Computed values

When triclinic Au$_6$CdZrSeS$_5$ (space group P1) is calculated with GGA-PBE (remark: doubtful: it includes the strain energy of another functional's geometry), the formation energy referenced to the R3 phases of Au$_6$CdZrSe$_6$ and Au$_6$CdZrS$_6$ is 5.623 meV/atom.